gaseous GeF3(OH), name: trifluoro(hydroxy)germane
functional: binary-encounter-Bethe (BEB) theory on Hartree-Fock orbitals with an ωB97M-V threshold
remark: not checked against measurements
total electron-impact ionization cross section Q_ion(200 eV): 6.07 Å²
total electron-impact ionization cross section Q_ion(500 eV): 4.02 Å²
total electron-impact ionization cross section Q_ion(1000 eV): 2.56 Å²

gaseous CF3Cl, name: chlorotrifluoromethane
functional: binary-encounter-Bethe (BEB) theory on Hartree-Fock orbitals with an ωB97M-V threshold
remark: not checked against measurements
total electron-impact ionization cross section Q_ion(200 eV): 6.17 Å²
total electron-impact ionization cross section Q_ion(500 eV): 3.99 Å²
total electron-impact ionization cross section Q_ion(1000 eV): 2.52 Å²

gaseous AsF3, name: arsenic trifluoride
functional: binary-encounter-Bethe (BEB) theory on Hartree-Fock orbitals with an ωB97M-V threshold
remark: not checked against measurements
total electron-impact ionization cross section Q_ion(200 eV): 5.00 Å²
total electron-impact ionization cross section Q_ion(500 eV): 3.30 Å²
total electron-impact ionization cross section Q_ion(1000 eV): 2.10 Å²

gaseous TiF4(NH3), name: amminetetrafluorotitanium
functional: binary-encounter-Bethe (BEB) theory on Hartree-Fock orbitals with an ωB97M-V threshold
remark: not checked against measurements; Hartree-Fock's electronic state may differ from DFT's
total electron-impact ionization cross section Q_ion(200 eV): 8.30 Å²
total electron-impact ionization cross section Q_ion(500 eV): 5.52 Å²
total electron-impact ionization cross section Q_ion(1000 eV): 3.52 Å²

gaseous YF3, name: yttrium trifluoride
functional: binary-encounter-Bethe (BEB) theory on Hartree-Fock orbitals with an ωB97M-V threshold
remark: not checked against measurements; Hartree-Fock's electronic state may differ from DFT's
total electron-impact ionization cross section Q_ion(200 eV): 6.06 Å²
total electron-impact ionization cross section Q_ion(500 eV): 4.01 Å²
total electron-impact ionization cross section Q_ion(1000 eV): 2.55 Å²

gaseous RuOF4, name: tetrafluorooxoruthenium
functional: binary-encounter-Bethe (BEB) theory on Hartree-Fock orbitals with an ωB97M-V threshold
remark: not checked against measurements; its ionization threshold is unsure; Hartree-Fock's electronic state may differ from DFT's
total electron-impact ionization cross section Q_ion(200 eV): 7.80 Å²
total electron-impact ionization cross section Q_ion(500 eV): 5.30 Å²
total electron-impact ionization cross section Q_ion(1000 eV): 3.42 Å²

gaseous SiF3(OH), name: trifluoro(hydroxy)silane
functional: binary-encounter-Bethe (BEB) theory on Hartree-Fock orbitals with an ωB97M-V threshold
remark: not checked against measurements
total electron-impact ionization cross section Q_ion(200 eV): 5.87 Å²
total electron-impact ionization cross section Q_ion(500 eV): 3.90 Å²
total electron-impact ionization cross section Q_ion(1000 eV): 2.49 Å²

gaseous [AlF3]2, name: aluminium trifluoride dimer
functional: binary-encounter-Bethe (BEB) theory on Hartree-Fock orbitals with an ωB97M-V threshold
remark: not checked against measurements; its ionization threshold is unsure
total electron-impact ionization cross section Q_ion(200 eV): 8.49 Å²
total electron-impact ionization cross section Q_ion(500 eV): 5.72 Å²
total electron-impact ionization cross section Q_ion(1000 eV): 3.67 Å²

gaseous GeFCl3, name: trichlorofluorogermane
functional: binary-encounter-Bethe (BEB) theory on Hartree-Fock orbitals with an ωB97M-V threshold
remark: not checked against measurements
total electron-impact ionization cross section Q_ion(200 eV): 9.24 Å²
total electron-impact ionization cross section Q_ion(500 eV): 5.46 Å²
total electron-impact ionization cross section Q_ion(1000 eV): 3.32 Å²

gaseous [NbF5]2, name: niobium pentafluoride dimer
functional: binary-encounter-Bethe (BEB) theory on Hartree-Fock orbitals with an ωB97M-V threshold
remark: not checked against measurements; its ionization threshold is unsure; Hartree-Fock's electronic state may differ from DFT's
total electron-impact ionization cross section Q_ion(200 eV): 14.3 Å²
total electron-impact ionization cross section Q_ion(500 eV): 9.84 Å²
total electron-impact ionization cross section Q_ion(1000 eV): 6.36 Å²

gaseous NbOCl3, name: trichlorooxoniobium
functional: binary-encounter-Bethe (BEB) theory on Hartree-Fock orbitals with an ωB97M-V threshold
remark: not checked against measurements; Hartree-Fock's electronic state may differ from DFT's
total electron-impact ionization cross section Q_ion(200 eV): 10.4 Å²
total electron-impact ionization cross section Q_ion(500 eV): 6.18 Å²
total electron-impact ionization cross section Q_ion(1000 eV): 3.76 Å²

gaseous CuHF, name: fluorohydridocopper
functional: binary-encounter-Bethe (BEB) theory on Hartree-Fock orbitals with an ωB97M-V threshold
remark: not checked against measurements; Hartree-Fock's electronic state may differ from DFT's
total electron-impact ionization cross section Q_ion(200 eV): 3.84 Å²
total electron-impact ionization cross section Q_ion(500 eV): 2.67 Å²
total electron-impact ionization cross section Q_ion(1000 eV): 1.77 Å²

gaseous SbF3, name: antimony trifluoride
functional: binary-encounter-Bethe (BEB) theory on Hartree-Fock orbitals with an ωB97M-V threshold
remark: not checked against measurements
total electron-impact ionization cross section Q_ion(200 eV): 5.37 Å²
total electron-impact ionization cross section Q_ion(500 eV): 3.50 Å²
total electron-impact ionization cross section Q_ion(1000 eV): 2.22 Å²

gaseous B(CF3)3, name: tris(trifluoromethyl)borane
functional: binary-encounter-Bethe (BEB) theory on Hartree-Fock orbitals with an ωB97M-V threshold
remark: not checked against measurements; its ionization threshold is unsure
total electron-impact ionization cross section Q_ion(200 eV): 12.6 Å²
total electron-impact ionization cross section Q_ion(500 eV): 8.58 Å²
total electron-impact ionization cross section Q_ion(1000 eV): 5.54 Å²

gaseous TaOF3, name: trifluorooxotantalum
functional: binary-encounter-Bethe (BEB) theory on Hartree-Fock orbitals with an ωB97M-V threshold
remark: not checked against measurements; Hartree-Fock's electronic state may differ from DFT's
total electron-impact ionization cross section Q_ion(200 eV): 6.84 Å²
total electron-impact ionization cross section Q_ion(500 eV): 4.54 Å²
total electron-impact ionization cross section Q_ion(1000 eV): 2.90 Å²

gaseous N2F2, name: difluorodiazene
functional: binary-encounter-Bethe (BEB) theory on Hartree-Fock orbitals with an ωB97M-V threshold
remark: not checked against measurements
total electron-impact ionization cross section Q_ion(200 eV): 4.40 Å²
total electron-impact ionization cross section Q_ion(500 eV): 2.93 Å²
total electron-impact ionization cross section Q_ion(1000 eV): 1.87 Å²

gaseous SeO2Cl2, name: dichlorodioxoselenium
functional: binary-encounter-Bethe (BEB) theory on Hartree-Fock orbitals with an ωB97M-V threshold
remark: not checked against measurements
total electron-impact ionization cross section Q_ion(200 eV): 9.00 Å²
total electron-impact ionization cross section Q_ion(500 eV): 5.41 Å²
total electron-impact ionization cross section Q_ion(1000 eV): 3.31 Å²

gaseous CN, name: cyano radical
functional: binary-encounter-Bethe (BEB) theory on Hartree-Fock orbitals with an ωB97M-V threshold
remark: not checked against measurements
total electron-impact ionization cross section Q_ion(200 eV): 2.48 Å²
total electron-impact ionization cross section Q_ion(500 eV): 1.51 Å²
total electron-impact ionization cross section Q_ion(1000 eV): 0.929 Å²

gaseous SeOF4, name: tetrafluorooxoselenium
functional: binary-encounter-Bethe (BEB) theory on Hartree-Fock orbitals with an ωB97M-V threshold
remark: not checked against measurements
total electron-impact ionization cross section Q_ion(200 eV): 6.84 Å²
total electron-impact ionization cross section Q_ion(500 eV): 4.60 Å²
total electron-impact ionization cross section Q_ion(1000 eV): 2.95 Å²

gaseous GeF3Cl, name: chlorotrifluorogermane
functional: binary-encounter-Bethe (BEB) theory on Hartree-Fock orbitals with an ωB97M-V threshold
remark: not checked against measurements
total electron-impact ionization cross section Q_ion(200 eV): 6.74 Å²
total electron-impact ionization cross section Q_ion(500 eV): 4.30 Å²
total electron-impact ionization cross section Q_ion(1000 eV): 2.70 Å²

gaseous PbF4, name: lead tetrafluoride
functional: binary-encounter-Bethe (BEB) theory on Hartree-Fock orbitals with an ωB97M-V threshold
remark: not checked against measurements; too low, as an outer core shell is left out
total electron-impact ionization cross section Q_ion(200 eV): 6.20 Å²
total electron-impact ionization cross section Q_ion(500 eV): 4.13 Å²
total electron-impact ionization cross section Q_ion(1000 eV): 2.64 Å²

gaseous ZnFCl, name: chlorofluorozinc
functional: binary-encounter-Bethe (BEB) theory on Hartree-Fock orbitals with an ωB97M-V threshold
remark: not checked against measurements
total electron-impact ionization cross section Q_ion(200 eV): 5.67 Å²
total electron-impact ionization cross section Q_ion(500 eV): 3.72 Å²
total electron-impact ionization cross section Q_ion(1000 eV): 2.40 Å²

gaseous SOF4, name: thionyl tetrafluoride
functional: binary-encounter-Bethe (BEB) theory on Hartree-Fock orbitals with an ωB97M-V threshold
remark: not checked against measurements
total electron-impact ionization cross section Q_ion(200 eV): 6.56 Å²
total electron-impact ionization cross section Q_ion(500 eV): 4.44 Å²
total electron-impact ionization cross section Q_ion(1000 eV): 2.86 Å²

gaseous SiF3(OCH2CF3), name: trifluoro(2,2,2-trifluoroethoxy)silane
functional: binary-encounter-Bethe (BEB) theory on Hartree-Fock orbitals with an ωB97M-V threshold
remark: not checked against measurements
total electron-impact ionization cross section Q_ion(200 eV): 11.0 Å²
total electron-impact ionization cross section Q_ion(500 eV): 7.33 Å²
total electron-impact ionization cross section Q_ion(1000 eV): 4.69 Å²